Simulation summary

According to PBE+D3(BJ), AsIn₂P (P-4m2, No. 115) has an energy difference ΔE with respect to the P3m1 phase of -2.40 meV/atom.